First-principles data

According to r²SCAN, SrPd$_2$P$_2$ (P4/mmm) has a closest P–P contact distance of 2.30 Å, a d$_{NN}$(Pd–P) of 2.51 Å and a d$_{NN}$(Sr–P) of 3.19 Å.

At the r²SCAN level, VMn$_4$Ga$_3$ (P4/mmm) shows a d$_{NN}$(V–Mn) of 2.63 Å and a d$_{NN}$(Mn–Ga) of 2.64 Å.